Computed values

[PBEsol ΔSCF on r²SCAN+rVV10 geometries] hydroxylated wurtzite ZnO(0001), with 5.6 bridging OH per nm², surface Zn atom (bonded to 4 O, and to O of the adsorbate; 1.2 Å below the adsorbate-free surface's top heavy atom) beside reacted H2O2 (split into HO2 (on Zn) and H (on O)), coverage 0.92 per nm² (remark: the slab has an unscreened polarization field; the slab's own field lowers the top's lines by roughly 0.2 eV against the substrate's; its calibration, in a metal, may not carry over; other products may be lower): Zn 2p3/2 core-level binding energy (CLBE, from the surface's pre-adsorption vacuum level, aligned to one measured peak) = 1024.11 eV